Crystal; Symmetry; System; Functional; Remark; Result
4H-carborundum; P63mc; fluorine substitutional on carbon paired with a vanadium substitutional on silicon, 4H polytype, charge +2, spin 1, on the hexagonal site of C and the quasi-cubic site of Si, about C1 symmetry, nucleus: Si with 4 C at 1.86 to 1.89 Å, 3.09 Å from the atom with the most spin; DD-PBE0 on HSE06 geometries; -; Voronoi atomic spin population ρ 0.009 electrons
m-hafnium(IV) oxide; -; point defect Pd_Hf, charge +1, spin 1/2, about C1 symmetry, nucleus: Pd with 6 O at 1.94 to 2.11 Å, part of the defect, 2.01 Å from the atom with the most spin; DD-PBE0 on HSE06 geometries; -; Voronoi atomic spin population ρ 0.057 electrons
HfZrO4; Pc; Sc on Hf's site next to Si on Hf's site, polar orthorhombic phase, Hf and Zr in alternate (001) planes, charge 0, spin 1/2, about C1 symmetry, nucleus: Si with 6 O at 1.76 to 1.88 Å, part of the defect, 1.76 Å from the atom with the most spin; r2SCAN on HSE06 geometries; a lower, rearranged state exists; Voronoi atomic spin population ρ -0.013 electrons
elemental silicon; -; (Ga_Si–Cr_i) defect complex, charge +1, spin 2, about Cs symmetry, nucleus: Ga with 4 Si at 2.33 to 2.54 Å and 1 Cr at 2.46 Å, part of the defect, 2.46 Å from the atom with the most spin; HSE06 hybrid DFT; -; "Voronoi atomic spin population ρ -0.033 electrons; s-orbital spin population in the atom's PAW sphere -0.007 electrons; p-projected spin magnetization within the atom's PAW sphere -0.051 electrons; d-projected spin magnetization within the atom's PAW sphere 0.010 electrons"